Computed values

AlAuSe2 (P4_2/m), 600 K by r2SCAN+rVV10 -> lattice contribution to the thermal conductivity 1.2 W/m-K, isotopically pure κph 1.2 W/m-K, lattice thermal conductivity at a crystallite size of 100 nm 0.98 W/m-K, lattice thermal diffusivity (D_lat) 0.78 mm²/s, isochoric heat capacity per unit volume 1.48 MJ/(m³ K), specific-heat-weighted anharmonic phonon linewidth in percent of frequency 4.4